## alpha-Al2O3 [R-3c], C on Al's site next to a vacancy of Al, charge +3, spin 5/2, about C1 symmetry, nucleus: Al with 6 O at 1.83 to 2.00 Å, 1.98 Å from the atom with the most spin
HSE06 hybrid DFT results
remark: the isotropic part lacks core polarization
aluminum-27 A-tensor principal value closest to zero: -7.66 MHz
²⁷Al principal hyperfine constant A_ii (middle in magnitude): -7.87 MHz
largest-magnitude principal component of A(²⁷Al): -7.96 MHz

## wurtzite AlN [P63mc], Mg on Al's site, charge 0, spin 1/2, about C3v symmetry, nucleus: Al with 4 N at 1.89 to 1.90 Å, 2.87 Å from the atom with the most spin
HSE06 hybrid DFT results
remark: rough, as it's sensitive to the k-mesh; the isotropic part lacks core polarization
aluminum-27 A-tensor principal value closest to zero: 7.61 MHz
²⁷Al principal hyperfine constant A_ii (middle in magnitude): 7.61 MHz
largest-magnitude principal component of A(²⁷Al): 8.90 MHz